DFT results

Calculations on CaIn2O4 (Fd-3m) with r²SCAN yield a K0 of 137 GPa.
Calculations on tetragonal Al2GeSe (#122) with Boltzmann equation in r2SCAN yield a coherence fraction κC/(κP + κC) at 300 K from r2SCAN BTE calculations of 1.13 %, a max/min LTC anisotropy at 300 K (DFT-r2SCAN + BTE) of 1.05, a minimum over directions of the lattice thermal conductivity κl at 300 K from r2SCAN Boltzmann transport of 21.65 W/mK, an average phonon broadening relative to mode frequency at 300 K from the BTE with the r2SCAN functional of 0.76 % and an avg. lattice thermal conductivity (LTC) at 300 K with the r2SCAN meta-GGA of 22.43 W/mK.
Calculations on rock-salt MgS (Fm-3m) with r2SCAN+rVV10 yield a formation enthalpy of -1.7 eV per atom. In the lab, MgS (Fm-3m) shows a formation enthalpy of -346 kJ/mol (298.15 K).
With r2SCAN, with independent particles, we obtain for NiAsSe (P213) a k (film, λ = 248 nm) of 2.32 and a film refractive index at 248 nm of 1.85.
With r2SCAN+rVV10, we obtain for tetragonal Ag2BeGeS4 (#121) a net magnetization of 0.0 Bohr magnetons per atom.
Calculations on antifluorite K2S with r2SCAN+rVV10 yield a modulus of elasticity in shear of 10 GPa and an E-modulus of 25 GPa.
Calculations on Sc5Zn2Sb (Cmcm) with r²SCAN (remark: the magnetic order is undecided) yield a net magnetization of 0.2 Bohr magnetons per atom.
Calculations on tetragonal NaZn2InTe4 (#121) with AMSET without the carriers' screening of phonons (r2SCAN's bands fitted to HSE06's, with spin-orbit coupling) yield a fraction of hole scattering due to polar phonons in the pure crystal at 600 K of 94 %, a best-to-worst-axis S²σ ratio at 600 K from AMSET, at the hole concentration that maximises the best-axis S²σ of 1.0, a p-type PF_max (AMSET, best axis, 600 K) of 10.4 μW/(cm K²), a hole conductivity σp from AMSET (10¹⁹ holes/cm³, 600 K) of 25 S/cm and a hole mobility at p = 10¹⁹ cm⁻³ and 600 K (AMSET) of 15 cm² V⁻¹ s⁻¹.
Calculations on the (10-11) surface of Hf4GaN2 (P63/mmc) with r²SCAN yield a vacuum work function of 3.8 eV.
With r²SCAN, we obtain for Hf2MoPd (Fm-3m) a ρ of 13.02 g/cm^3, a ΔE vs. competing phases of 46 meV atom⁻¹, a cohesive energy per atom of 6.02 eV per atom and a DOS(EF) of 0.39 per eV per atom.
Calculations on cubic Y3Se3S (#214) (compare: mixture) with RPBE yield a GGA-RPBE atomic volume of 27.20 Å^3/atom and a ΔEf (RPBE) of -1.858 eV per atom.
With r²SCAN, we obtain for Li6In3Sn (P21/m) a ρ(300 K) of 34 uOhm cm.
Calculations on hexagonal TaCrB4 (#191) with Meep, on r2SCAN yield a polarization extinction ratio (PER) of the wire grid at 365 nm of 28.0 dB and a transmission of the wire grid at 365 nm of 65 %.
Calculations on rhombohedral MgCN2 (#166) with r2SCAN+rVV10 yield a ρ of 2.50 g/cm^3, a ΔE vs. competing phases of -325 meV atom⁻¹ and a cohesive energy per atom of 5.57 eV per atom.
Calculations on monoclinic KTaS5 (#14) with HSE06, on the structure from r2SCANh yield an electronic contribution to the relative permittivity at the HSE06 level of 5.05.
With G0W0@r2SCAN, we obtain for monoclinic (C6H16O2N4)F2 (#14) (gap: G0W0) a minimum vertical gap from one-shot GW before the excitonic correction of 7.08 eV.
With HSE06, we obtain for TbMoO4Cl (C2/m) (remark: 4f levels left out) a calculated minimum vertical gap between the valence and conduction bands of 4.35 eV and a calculated energy gap including spin-orbit interaction of 3.97 eV.
With HSE06, we obtain for monoclinic Cu2HgSnTe3Se (#8) (temperature: 300) a τ_4ph⁻¹/τ_tot⁻¹ for heat-carrying phonons at T = 300 K (HSE06, Boltzmann equation) of 18.5 % and a phonon MFP at 50% of cumulative κL at 300 K from the HSE06 Boltzmann transport equation of 121.9 nm.
With Boltzmann equation in r2SCAN, with Be's mass set to 65.4, we obtain for tetragonal Cu2BeSiTe4 (#121) (temperature: 300, mass of: Be, mass: 65.4) a relative coherence contribution to the lattice thermal conductivity at 300 K (BTE, r2SCAN, one element's mass changed) of 0.85 %, a four-phonon contribution to the total scattering rate of heat-carrying phonons at 300 K with one element's mass modified (BTE, r2SCAN) of 12.9 %, a mean free path above which phonons carry half of the heat at 300 K (Boltzmann transport equation, r²SCAN, altered mass for one element) of 119.5 nm, a κL along a at 300 K (BTE, r2SCAN, one element's mass modified) of 12.11 W/mK, a phonon thermal conductivity along the b axis at T = 300 K from r²SCAN Boltzmann transport calculations with the mass of one atomic species modified of 12.11 W/mK and a phonon thermal conductivity in the c direction at 300 K from the BTE with r2SCAN force constants and one element assigned a different mass of 9.02 W/mK.
With r²SCAN, we obtain for a (10-12)-oriented surface of hexagonal V3GeC2 (#194) a vacuum work function of 4.1 eV.
With r²SCAN, we obtain for a (10-14)-oriented surface of rhombohedral ZrVC2 (#166) a vacuum work function of 3.8 eV.
Calculations on Ag2HgGeTeS3 (Cm) with HSE06 yield a formation enthalpy of -0.3 eV per atom.
Calculations on rhombohedral Lu6WO12 (#148) (temperature: 900, bands: hse06, carriers: electrons, doping: 19) with strained cells' levels (r2SCAN, without spin-orbit coupling) yield a CBM deformation potential E_def of 1.1 eV.
Calculations on tetragonal Y2PbTe (#141) with r2SCAN+rVV10 yield a K0 of 60 GPa.